Computed values

According to r2SCAN, Ba2Mn2O5 [P4/mmm] (remark: not the ground state) has a formation energy from the elements of -2.5 eV per atom.